Computed values

## single adatom of Mo at a step of type A (square microfacet) on Cu(111)
transition-state theory on RPBE with r2SCAN+rVV10's prefactor results
remark: the same calculation in r2SCAN+rVV10 missed its lab check on barriers; the adatom is metastable, as it's lower once it enters or rearranges the surface
hopping rate per path along the step edge, at its foot, at 25 °C: 8.9e+07 s⁻¹
hopping rate per path along the step edge, at its foot, at 100 °C: 7e+08 s⁻¹
hopping rate per path along the step edge, at its foot, at 250 °C: 7.2e+09 s⁻¹
hopping rate per path along the step edge, at its foot, at 400 °C: 2.7e+10 s⁻¹